A surface Al atom (bonded to 5 O, and to N of the adsorbate; 1.8 Å below the adsorbate-free surface's top heavy atom) beside intact adsorbed HNEt2 on amorphous Al2O3 with 7.2 OH per nm² (coverage 0.90 per nm²) was studied in HSE06 ΔSCF on r2SCAN+rVV10 geometries (remark: one small patch, and a learned potential made the glass; the surface is metastable, as it has a lower form), where its ΔBE(Al 2p3/2) vs. the substrate peak equals 0.61 eV.
Within r2SCAN ΔSCF on r2SCAN+rVV10 geometries, a surface Al atom (bonded to 6 Ni and 4 Al, and to O of the adsorbate; level with the adsorbate-free surface's top heavy atom) beside intact adsorbed hexafluoroacetylacetone (enol) on clean NiAl(110) slab (at a coverage of 1.08/nm²) (remark: its lab check passed, but had no case like this) is found to have a ΔBE(Al 2p3/2) vs. the substrate peak of 0.42 eV, an initial-state term of ΔEB(Al 2p3/2) relative to the substrate line of 0.45 eV and an Al 2p3/2 final-state shift vs. the substrate line of -0.03 eV.
Within PBEsol ΔSCF on r2SCAN+rVV10 geometries, a surface Al atom (bonded to 4 N, and to Al of the adsorbate; 1.0 Å below the adsorbate-free surface's top heavy atom) beside reacted AlMe2Cl (split into CH3AlCl (on Al and N) and CH3 (on Al)) on bare AlN(10-10) (coverage 1.08 per nm²) (remark: its lab check passed, but had no case like this; other products may be lower) is found to have a ΔBE(Al 2p3/2) vs. the substrate peak of 0.14 eV.
A surface Al atom (bonded to 6 Ru and 3 Al, and to Cl of the adsorbate; level with the adsorbate-free surface's top heavy atom; one of 2 alike) beside reacted Cl2 (split into 2 × Cl (on Al and Ru)) on clean RuAl(110) slab (at a coverage of 1.00/nm²) was studied in RPBE ΔSCF on r2SCAN+rVV10 geometries (remark: its lab check passed, but had no case like this; other products may be lower), where its ΔBE(Al 2p3/2) vs. the substrate peak equals 0.67 eV.